Computed values

bare Si(100), with buckled dimers (p(2×2)), surface Si atom (bonded to 3 Si, and to P of the adsorbate; 0.5 Å below the adsorbate-free surface's top heavy atom) beside intact adsorbed PH3, coverage 0.85 per nm² by PBEsol ΔSCF on r2SCAN+rVV10 geometries (remark: its lab check passed, but had no case like this) => core-level Si 2p3/2 binding energy (from the vacuum level of the adsorbate-free surface, calibrated to one measured line) 104.90 eV, core-level Si 2p3/2 binding-energy shift (relative to the substrate's own line) 0.56 eV
bare Cu(111) surface, reaction [C4H9S]* + Ru(tmm)(CO)3 → [C4H9S]Ru(tmm)(CO)2* + CO (Ru(tmm)(CO)3 = tricarbonyl(trimethylenemethane)ruthenium) at a full inhibitor layer of butanethiol (bound by BuSH → C4H9S* + ½ H2; 6.1 per nm²), less one molecule per cell,, supercell area of 1.48 nm² by rev-vdW-DF2//r2SCAN+rVV10 (remark: not checked against measurements) => reaction energy (from the separated reactants to the adsorbed products) 1.71 eV, reaction energy (from the separated reactants to the separated products) 2.13 eV
interstitial O in amorphous In-Ga-Zn oxide (In:Ga:Zn = 1:3:2), at a site where it rests at charge 0 as a peroxide ion, with O bonded to Ga at 1.87 Å, Zn at 2.03 Å, and O bonded to Zn at 2.13 Å, In at 2.20 Å by r²SCAN (remark: a learned potential made the glass; not checked against measurements, and a related check on crystals missed; a single hole may be bound too weakly; one site in one model) => transition level below conduction band (-1/-2) 1.12 eV, transition level above valence band (-1/-2) 0.51 eV
V_O near the a-HfO$_2$/a-InGa$_3$Zn$_2$O$_8$ interface, 1.0 Å into the amorphous HfO2 from interface 1, total charge +2, reaction: H in the O vacancy + H on a nearby anion → the vacancy + H2 by HSE (remark: one path at one site in one model; the H2 is bound to the site; the reactants have a lower arrangement; not checked against measurements) => forward barrier 0.61 eV
elementary step SiHI* → SiH* + I* on the Ru/Si-terminated (110) surface of RuSi in the CsCl structure type by rev-vdW-DF2 (remark: this method missed its lab check; the saddle is mainly another motion than the bond's breaking) => activation barrier from the adsorbed reactant 0.04 eV
gas-phase reaction TiCpCl3 → TiCpCl2 + Cl by ωB97M-V//PBE0-D3(BJ) in PySCF => bond dissociation enthalpy at 298 K 325.5 kJ/mol
hexagonal gallium mononitride, Fe interstitial, in the lowest-energy configuration along its migration path by r²SCAN (remark: not checked against measurements) => relaxation volume (charge +2, Fermi level at the valence band top) 14.8 Å³, relaxation volume (charge +2, Fermi level at the conduction band bottom) 26.3 Å³
MoO$_2$Cl$_2$* on Si-terminated Mo$_3$Si(110) by rev-vdW-DF2 (remark: this method missed its lab check on binding energies) => harmonic free energy of adsorption at 10 Pa (200 °C) -1.51 eV, harmonic free energy of adsorption at 10 Pa (300 °C) -1.22 eV, harmonic free energy of adsorption at 10 Pa (400 °C) -0.93 eV